DFT results

LiSm2Ir2 (Immm) was studied in DFT-PBEsol, where its energy to lift an f electron into the empty bands, in the Hubbard-I limit equals 4.9 eV.